Hg₅Se₂Te₃ (R3m, no. 160) / Stillinger-Weber (force field) (remark: without LO-TO splitting) / maximum zone-center phonon frequency (no LO-TO splitting): 205 cm^-1
Bi₂Mg₂Ca (P3̄m1, no. 164), (112̄0)-oriented surface, 9.5 Å film / DFT-PBE (remark: doubtful: it includes the strain energy of another functional's geometry) / surface energy γ: 0.51 J/m^2
Sb₄SeTe₅ (C2/m, no. 12), (010)-oriented surface, 8.5 Å film / revPBE / IP: 4.60 eV
AuSrSi₃ (I4mm, no. 107), (100)-oriented surface, 4.5 Å film / DFT-PBE / surface energy γ: 0.71 J/m^2
WC-type niobium nitride, neutral interstitial B atom, under -0.8% of biaxial strain in the (0001) plane, 36-atom cell / DFT-PBE / maximum host-atom displacement Δr_max: 0.081 Å
GaIn₅Sb₆ (Cm, no. 8) / DFT-r2SCAN / mean Sb–neighbor distance (4 nearest neighbors): 2.811 Å
NbSeSBr2 (C2/m) / MACE-MPA-0+D3(BJ) (machine-learned potential) / atomic volume: 24.0 A^3/atom
YAlSi (Cmcm), (110) surface, 11.1 Å film / PET-MAD-S 1.6 (machine-learned potential) / surface energy γ: 1.54 J/m^2
ferroelectric LiNbO3 (R3c), (11-20) surface, 5.2 Å film / HSE06@PBE / computed band gap: 5.25 eV [experiment: bulk LiNbO3 (trigonal, R3c): band gap 4.2 eV (single crystal)]
ZrWS₂Te₂ (P6̄m2, no. 187) / rVV10 / electronic DOS in a window of about ±0.4 eV centered on the Fermi energy: 0.557 states/eV per atom
SiGe₃C₄ (P4̄3m, no. 215) / DFT-PBEsol / Voigt–Reuss–Hill shear modulus: 159.5 GPa / Young's modulus (Voigt–Reuss–Hill average): 376.0 GPa / frequency of the highest optical mode at Γ in the computed cell: 775.8 cm^-1 / ΔH_mix relative to SiC (F4̄3m) and GeC (F4̄3m): 4.720 meV atom⁻¹ / VRH Poisson's ratio: 0.178 / empirically predicted hardness HV: 24.09 GPa
Li2TaNbO6 (R3) / DFT-PBE / atomic volume: 11.5 A^3/atom
GeSi₂O₆ (C2, no. 5) / DFT-r2SCAN / lattice parameter along the a axis: 8.644 Å / b: 4.899 Å / lattice constant c: 5.488 Å / β angle of the conventional unit cell: 90.53 deg
Ni3Si (Pm-3m) / DFT-PBE / avg. Fermi velocity vF: 1.633 10⁵ m/s
Pd₂CoMn (Pmmm, no. 47), (110)-oriented surface, 4.4 Å film / revPBE (remark: doubtful: it includes the strain energy of another functional's geometry) / surface energy γ: 1.26 J/m^2
SnFe₃ (Fm3̄m, no. 225), (110)-oriented surface, 4.2 Å film / RPBE / computed band gap: 0.00 eV
Sn₃Ge₂Si (P3m1, no. 156) / DFT-PBEsol / lattice parameter along the a axis: 4.274 Å / lattice constant c: 10.64 Å
ZrHf₂CN₂ (Imm2, no. 44) / DFT-PBEsol / electronic DOS in a window of about ±0.2 eV centered on the Fermi energy: 0.263 states/eV per atom
AlInO3 (P63/mmc), (10-10) surface, 5.6 Å film / DFT-PBEsol / CBM depth below vacuum: 4.50 eV
AlGaNAs (P3m1, no. 156), neutral Ga vacancy (4-fold site), 32-atom cell / DFT-PBEsol / avg. 1NN radial relaxation around the defect (+ outward, − inward): -0.369 Å / maximum host-atom displacement Δr_max: 0.415 Å
zirconium monogermanide (Fm3̄m, no. 225), (001)-oriented surface, 5.4 Å film / DFT-PBEsol / mean distance to the closest neighbouring atom: 2.736 Å / separation of the film's two opposite outermost atomic planes: 3.151 Å / minimum nearest-neighbour distance: 2.736 Å
Cs4I3Br (Im-3m) / DFT-PBE / direction-averaged hole mass mh (harmonic mean): 0.996 m_e / Voigt–Reuss–Hill shear modulus: 5.70 GPa / Young's modulus (Voigt–Reuss–Hill average): 14.44 GPa / frequency of the highest optical mode at Γ in the computed cell: 63.45 cm^-1 / ΔH_mix relative to CsBr (Pm3̄m) and CsI (Pm3̄m): 8.750 meV atom⁻¹ / VRH Poisson's ratio: 0.267
MnCdTe₂ (Pmn2₁, no. 31) / DFT-PBE (remark: not the ground state) / lattice parameter along the a axis: 4.585 Å / b: 7.867 Å / lattice constant c: 7.487 Å / mass per unit volume: 5.196 g cm⁻³ / mean distance to the closest neighbouring atom: 2.762 Å / minimum nearest-neighbour distance: 2.722 Å
tetragonal cesium superoxide / DFT-PBE / lattice parameter along the a axis: 4.463 Å / lattice constant c: 7.348 Å / mass per unit volume: 3.741 g cm⁻³ / mean distance to the closest neighbouring atom: 1.895 Å / minimum nearest-neighbour distance: 1.341 Å [experiment: a = 6.29 Å (CaC2 type, larger face-centred tetragonal cell), density 3.77 g/cm³ (292 K, pycnometry in toluene)]